DFT results

PBEsol on HSE06 geometries gives La on Zr's site next to a vacancy of O in monoclinic ZrO2 (P21/c) (charge +2, spin 1/2, on the O site with 3 Zr at a mean 2.09 Å, about C1 symmetry, nucleus: Zr with 7 O at 2.04 to 2.25 Å, 2.21 Å from the atom with the most spin) a quadrupolar coupling constant of ⁹¹Zr of 23.1 MHz and an integrated spin magnetization in the atom's Voronoi volume of -0.011 electrons.
HSE06 gives a defect pair of a hydrogen interstitial and hafnium-site lanthanum (H_i–La_Hf) in HZO (Pc, #7) (polar orthorhombic phase, Hf and Zr in alternate (001) planes, charge +1, spin 1/2, about C1 symmetry, nucleus: Zr with 7 O at 2.02 to 2.30 Å, 4.01 Å from the atom with the most spin) (remark: a lower, rearranged state exists) a quadrupolar coupling constant of ⁹¹Zr of 25.7 MHz, a η of 0.40, an integrated spin magnetization in the atom's Voronoi volume of 0.008 electrons, a s contribution to the site's PAW-sphere spin magnetisation of 0.002 electrons, a Np↑ − Np↓ in the atom's PAW sphere of 0.003 electrons and an atomic d spin population ρd (PAW sphere) of 0.002 electrons.